1. Se (C2/m): rVV10 calculated band gap 0.18 eV [observed: Se (hexagonal tellurium structure): band gap 1.8 eV (298 K)]
2. InScAl2Sb4 (I-4): HISS calculated band gap 1.75 eV
3. RhNi4Al5 (P4/mmm): HSE06 calculated band gap 0.00 eV
4. Sb2Se3 (R-3c): DD-r²SCANH+SOC calculated band gap 0.63 eV [observed: Sb2Se3 (Pnma): band gap 1.15 eV]
5. Cu2HgSiSeTe3 (Cm): HSE06 calculated band gap 0.79 eV
6. Hf2MoAg (Fm-3m): sX-LDA calculated band gap 0.00 eV
7. MgAg2Al2 (C2/m), under biaxial strain of +3.6% in the (001) plane, other dimensions fixed: LDA calculated band gap 0.00 eV
8. CdHg3ZnS5 (R3m), P = 2 GPa: HSE06 calculated band gap 0.97 eV